DFT results

Within r2SCAN+rVV10, a (001)-oriented tetragonal Ac5InTe4 surface in I4/m, no. 87 is found to have a surface formation energy of 0.6 J/m².

a (132)-oriented tetragonal BePt4S5 surface in P4_2/m, no. 84 was studied in r²SCAN (remark: may be polar), where its surface formation energy equals 1.0 J/m².